Computed values

HSE06@PBE run on I1 In1 Te1, ultrathin sheet finished: ionization potential = 6.69 eV
RPBE run on Mo1 Se2, ultrathin sheet, +0.5% in-plane biaxial strain finished: ionization potential = 5.26 eV